DFT-r2SCAN gives monoclinic Co$_2$Ni$_2$CuAl$_5$ (P2/m, monoclinic) an atomic volume of 12 Å^3/atom.